Calculated properties

| Compound | Symmetry | Functional | Result |
|---|---|---|---|
| hexagonal AgCs3Po | #176 | r2SCAN+rVV10 | Vzz(Cs) -4.96 ×10²¹ V/m²; asymmetry parameter η of the Cs EFG tensor 0.34; abs(CQ) for Cs 0.411 MHz; frequency of the uppermost Cs NQR line 0.087 MHz; Vzz(Ag) -17.9 ×10²¹ V/m²; asymmetry parameter η of the Ag EFG tensor 0.00 |
| orthorhombic GaInAuCa | #36 | r²SCAN | Ca 3d contribution to N(EF) in states per eV per Ca atom 0.27; Au 5d contribution to N(EF) in states per eV per Au atom 0.057; In 5s contribution to N(EF) in states per eV per In atom 0.042; In 5p contribution to N(EF) in states per eV per In atom 0.28; Ga 4s contribution to N(EF) in states per eV per Ga atom 0.048; Ga 4p contribution to N(EF) in states per eV per Ga atom 0.26 |
| ThO2 | Fm-3m | GW (G₀W₀@r2SCAN) | VBM quasiparticle weight Z 0.78; spectral weight of the quasiparticle peak at the CBM 0.83 |
| tetragonal ScSrSi | #129 | r²SCAN | mean atoms-in-molecules (AIM) charge on Sr 1.28 e; mean atoms-in-molecules (AIM) charge on Sc 1.31 e; mean atoms-in-molecules (AIM) charge on Si -2.59 e |